Simulation summary

ZnCdSSe in Pm, -1% uniaxial strain along [010] by Stillinger-Weber (force field) -> E_strain 0.691 meV per atom, uniaxial stress (tension positive) -0.937 GPa
BiSbTe3 in R3m, +3% shear strain between [11-20] and [1-100] by SevenNet-0+D3(BJ) (machine-learned potential) -> E_strain 1.404 meV per atom, shear stress σs 0.460 GPa
Ba2ZrTiO6 in P4/mmm, +1.5% [001] uniaxial strain by rigid-ion Morse (force field) (remark: doubtful) -> E_strain 2.314 meV per atom, uniaxial stress (tension positive) 3.471 GPa
Cd2ZnS3 in C2, +2% (001) biaxial strain by PET-OMat-S+D3(BJ) (machine-learned potential) -> E_strain 4.311 meV per atom, average in-plane stress (tensile positive) 1.483 GPa
Tl2Te5 in I4/m, +1.6% biaxial strain parallel to (110), zero out-of-plane strain by PET-OMat-S+D3(BJ) (machine-learned potential) -> E_strain 2.835 meV per atom, average in-plane stress (tensile positive) 0.799 GPa
HfTi2Ni3Sn3 in Imm2, +0.8% [001] uniaxial strain by SevenNet-0+D3(BJ) (machine-learned potential) -> E_strain 0.521 meV per atom, uniaxial stress (tension positive) 1.184 GPa
GaS, free-standing 2D crystal, uniaxial ε = -0.8% along the shortest lattice translation by DFT (PBEsol) -> E_strain 0.557 meV per atom
CuAlSiSe4 in I-4, +3% (001) biaxial strain by DFT-LDA -> E_strain 8.579 meV per atom, average in-plane stress (tensile positive) 1.957 GPa
Li4CaB2O6 in Pnnm, +1.5% (100) biaxial strain by DFT (PBE) -> E_strain 1.448 meV per atom, average in-plane stress (tensile positive) 1.821 GPa
Ba2TiSnO6 in P4/mmm, -3% (001) biaxial strain by rigid-ion Morse (force field) -> E_strain 21.92 meV per atom, average in-plane stress (tensile positive) -9.217 GPa
PbHgSeTe in P63mc, +2.4% biaxial strain in the (0001) plane by PBE+D3(BJ) -> E_strain 5.699 meV per atom, average in-plane stress (tensile positive) 0.965 GPa
CsSnBrI2 perovskite in P4/mmm, +1.5% biaxial strain parallel to (001), zero out-of-plane strain by PET-OMAD-S (machine-learned potential) -> E_strain 2.665 meV per atom, average in-plane stress (tensile positive) 0.628 GPa